First-principles data

HSE06 with independent particles, at long wavelengths predicts that cesium thallium molybdenum fluoride (Cs2TlMoF6) (Fm-3m, No. 225) has a long-wave birefringence by independent particles on HSE06's bands of 0.000 and a long-wave refractive index by independent particles on HSE06's bands of 1.62.